First-principles data

We ran r²SCAN+rVV10, harmonic on LuAgSe2 (space group P-3m1) and found that its frequency of the lowest-lying optic mode at the Brillouin-zone centre (r²SCAN, imaginary taken as negative) is 46 cm-1, its highest zone-centre mode frequency from r²SCAN, neglecting LO–TO splitting is 178 cm-1, its lowest cell-doubling phonon frequency (r2SCAN, negative if imaginary) is 25 cm-1, its phonon ω_min (r2SCAN, negative if imaginary, else 0) is 0 cm-1, its max. phonon freq. (r2SCAN) is 206 cm-1 and its r2SCAN phonon frequency averaged over all modes is 111 cm-1.
We ran PBE on orthorhombic Co2MoVB6 (space group Amm2, no. 38) and found that its volume per atom is 8 Å³/atom.
When monoclinic FeRb2Cl5 (space group Cm, no. 8) is calculated with r²SCAN+U+rVV10, the volume per atom is 30 Å³/atom.
We ran r²SCAN+rVV10 on monoclinic OsK3N3 (space group C2/m, no. 12) and found that its magnetic moment per atom is 0.0 Bohr magnetons per atom.